A (0 1 0)-oriented surface of Sc₆GeS₅ (C2/m, monoclinic) (5.5 Å thick) was studied in r²SCAN, where its work function equals 2.72 eV.
A (001)-oriented film of Ba₄InO (~9 Å thick, indexed on the ordered crystal's axes, outermost Ba replaced by Pb) was studied in r²SCAN, where its work function equals 2.17 eV.
Within HSE, the (110) surface of YInBi2 (P4/mmm) (5.9 Å film) (remark: doubtful) is found to have a work function of 4.08 eV.
A (1 0 0)-oriented surface of Sr₂Cu₂CoO₂Se₂ (I4/mmm, tetragonal) (7.8 Å thick) was studied in GGA-PBEsol, where its work function equals 3.80 eV.
A (112̄0)-oriented film of SrCu₃ (≈10 Å thick, Cu → Au substitution at the outermost Cu sites) was studied in GGA-PBEsol, where its work function equals 3.51 eV.
A (1 0 1)-oriented surface of YB₂C₂ (I4/mcm, tetragonal) (10.6 Å thick) was studied in TASK, where its work function equals 2.47 eV.
Within GGA-PBEsol, the (110) surface of ScNi2Al (Fm-3m) (4.2 Å film) is found to have a work function of 3.57 eV.
A (0 0 1)-oriented surface of PdCuSn (I4/mmm, tetragonal) (13.5 Å thick) was studied in r²SCAN, where its work function equals 4.63 eV.
Within HISS+SOC, the (100) surface of BaInGa2Ge (C2) (4.8 Å film) is found to have a work function of 3.81 eV.
Within GGA-PBEsol, a (111)-oriented film of platinum (around 9 Å in thickness) is found to have a work function of 5.81 eV.
Within DFT-LDA, a (0 0 1)-oriented surface of YAsTe (Pnma, orthorhombic) (4.0 Å thick) is found to have a work function of 5.30 eV.
A (1 0 0)-oriented surface of Y₂Pt₂In (P4/mbm, tetragonal) (7.7 Å thick) was studied in r²SCAN, where its work function equals 3.30 eV.
Within r²SCAN, the (010) surface of Hf3TiIn (Cmcm) (11.3 Å film) is found to have a work function of 4.20 eV.
A (1 0 0)-oriented surface of Ag₂Zn₃Ga₂ (C2/m, monoclinic) (13.0 Å thick) was studied in GGA-PBEsol, where its work function equals 4.38 eV.
A (10-10) film of YNi2Ge (about 10 Å thick (on the ordered crystal's own axes), with Pt for the outermost Ni) was studied in GGA-PBEsol, where its work function equals 3.80 eV.
Within HSE, a (1 0 0)-oriented surface of SrRhZn (P4/nmm, tetragonal) (4.5 Å thick) is found to have a work function of 2.82 eV.